Calculated properties

Crystal	Symmetry	System	Functional	Surface energy γ [J m⁻²]
trigonal Zr2NbN3(10-10) surface	#164	film thickness 8.3 Å	GGA-PBEsol	2.7